Calculated properties

RuTiSi [Pnma]; r2SCAN; shear modulus G 83 GPa; tensile modulus 220 GPa
RaBa2SrCe3ThAs8 [C2/m]; r2SCAN+rVV10; shear modulus G 34 GPa; tensile modulus 86 GPa
CaMg2(CO3)3 [Cc]; r2SCAN; shear modulus G 44 GPa; tensile modulus 111 GPa
Cu3Li4 [P6/mmm]; r2SCAN; shear modulus G 23 GPa; tensile modulus 59 GPa